DFT results

TiNb4 in C2/m by PET-OMAD-S (machine-learned potential) => Hill-averaged shear modulus GH 19.04 GPa, E_VRH 54.58 GPa, Voigt-Reuss-Hill Poisson ratio ν_VRH 0.433, longitudinal sound velocity vl (polycrystalline) 4.478 km s⁻¹, isotropic aggregate VS 1.537 km s⁻¹, ΘD (elastic) 201.2 K
(010)-oriented orthorhombic Ca2CuNiSn4 surface in Amm2, 6.5 Å film by HSE06 hybrid DFT (remark: doubtful: it includes the strain energy of another functional's geometry) => surface energy σ 0.79 J/m2